Task: estimate the r²SCAN result for HfSc3C2S2 [P3m1, No. 156].
Answer: nearest neighbours (Hf–C) 2.29 Å, nearest neighbours (Sc–C) 2.30 Å, nearest neighbours (Sc–S) 2.62 Å and nearest neighbours (Hf–S) 2.64 Å

Q: What does r2SCAN+U give for CsPuNbO6 [Imma]?
A: The nearest neighbours (Nb–O) is 1.95 Å, the nearest neighbours (Pu–O) is 2.04 Å and the nearest neighbours (Cs–O) is 3.28 Å.